Simulation summary

DD-RSH-CAM with spin-orbit coupling gives TiSn2O6 (No. 136) a calculated band gap of 4.89 eV.